Simulation summary

compound; case; method; remark; result
gaseous CH2Ph; name: benzyl radical; ωB97X-D3(BJ); -; zero-point energy 3.148 eV
gaseous SeOF2⁺; doublet, cation of: difluorooxoselenium; ωB97X-D3(BJ); -; zero-point energy 0.200 eV
gaseous Sb(NH2)2⁻; singlet, anion of: diamidoantimony; ωB97X-D3(BJ); -; "zero-point energy 1.365 eV; lowest harmonic wavenumber 182 cm-1; highest harmonic wavenumber 3613 cm-1"
gaseous Hf(NHMe)4⁺; doublet, cation of: tetrakis(methylamido)hafnium; ωB97X-D3(BJ); -; zero-point energy 5.840 eV
gaseous SiF4(NHMe2); name: (dimethylamine)tetrafluorosilicon; ωB97X-D3(BJ); -; zero-point energy 2.989 eV
gaseous GaCl(NEt2)⁺; singlet, cation of: chloro(diethylamido)gallium; ωB97X-D3(BJ); the ion is at best metastable; zero-point energy 3.826 eV
gaseous GaMe(vinyl)⁺; singlet, cation of: methyl(vinyl)gallium; ωB97X-D3(BJ); -; zero-point energy 2.138 eV
gaseous GeMe(CF3)⁺; doublet, cation of: methyl(trifluoromethyl)germanium; ωB97X-D3(BJ); -; zero-point energy 1.344 eV